First-principles data

Task: estimate the HISS result for interstitial O in amorphous In-Ga-Zn-O with an In:Ga:Zn atomic ratio of 2:1:1 (at a site where it rests at charge 0 as a peroxide ion, with O bonded to Ga at 2.05 Å, In at 2.49 Å, In at 2.60 Å, and O bonded to In at 2.15 Å, In at 2.21 Å) (remark: a learned potential made the glass; not checked against measurements, and a related check on crystals missed; a single hole may be bound too weakly; one site in one model; includes a lasting rearrangement of the glass; a lower form of another sort isn't counted).
Answer: E_CBM - E(0/−) 0.20 eV and E(0/−) - E_VBM 3.03 eV

Task: estimate the DFT-r2SCAN result for O-site F in amorphous In-Zn mixed oxide ([In]:[Zn] = 5:1) (at an O site originally bonded to Zn at 2.07 Å, In at 2.16 Å, In at 2.19 Å, In at 2.33 Å) (remark: a learned potential made the glass; not checked against measurements; one site in one model; one of its charges may have a lower form; includes a lasting rearrangement of the glass; in a larger cell the conduction band may take its electrons).
Answer: E_CBM - E(+/−) -1.37 eV

Q: What does DD-PBE0 give for oxygen interstitial (O_i) in amorphous In-Ga oxide with In:Ga = 1:5 (at a site where it rests at charge 0 as a peroxide ion, with O bonded to Ga at 1.87 Å, Ga at 2.12 Å, and O bonded to Ga at 1.89 Å) (remark: a learned potential made the glass; not checked against measurements, and a related check on crystals missed; one site in one model; includes a lasting rearrangement of the glass)?
A: The E_CBM - E(0/2−) is 2.08 eV and the E(0/2−) - E_VBM is 2.38 eV.

Q: What does DD-PBE0 give for oxygen interstitial (O_i) in a-InGaZnO4 quenched at a rate of 270 K/ps (at a site where it rests at charge 0 as a peroxide ion, with O bonded to Zn at 2.01 Å, Zn at 2.05 Å, In at 2.34 Å, and O bonded to Zn at 2.06 Å, Ga at 2.14 Å) (remark: a learned potential made the glass; not checked against measurements, and a related check on crystals missed; a single hole may be bound too weakly; one site in one model; includes a lasting rearrangement of the glass; a lower form of another sort isn't counted)?
A: The E_CBM - E(0/−) is 0.97 eV and the E(0/−) - E_VBM is 2.41 eV.